DFT results

reaction Ru(EtCp)2(g) + 28 H2O(g) → Ru(s) + 14 CO2(g) + 37 H2(g) / RPBE//rev-vdW-DF2 (remark: this method missed its lab check, putting depositions too far uphill) / ΔE_elec of reaction: 12.27 eV / Gibbs free energy of reaction at 200 °C and 1 bar partial pressure of each gas: -5.51 eV / Gibbs free energy of reaction at 300 °C and 1 bar partial pressure of each gas: -7.85 eV / Gibbs free energy of reaction at 400 °C and 1 bar partial pressure of each gas: -10.30 eV
net reaction MoCl₄(g) + 2H₂(g) = Mo(s) + 4HCl(g) / r2SCAN+rVV10//rev-vdW-DF2 (remark: this method missed its lab check, putting depositions too far uphill) / ΔE_elec of reaction: 0.83 eV / Gibbs free energy of reaction at 200 °C and 1 bar partial pressure of each gas: 0.26 eV / Gibbs free energy of reaction at 300 °C and 1 bar partial pressure of each gas: 0.14 eV / Gibbs free energy of reaction at 400 °C and 1 bar partial pressure of each gas: 0.01 eV